Computed values

RaHg4F12 (Im-3m, No. 229) by DFT (r2SCAN) → CIELAB lightness L* 18, CIELAB a* (+ red, − green) 31, color parameter b* 19, C* value in CIELAB color space 36
Cu4SnP10 (R3m), interstitial H by hybrid DFT (HSE06) (remark: further charges may be stable) → E(+1/-1) - E_VBM 0.96 eV, E_CBM - E(+1/-1) 0.08 eV